With PBEsol, we obtain for rhombohedral Ag3Al4 (R-3m, #166) a mean atomic volume of 16.3 Å3/atom.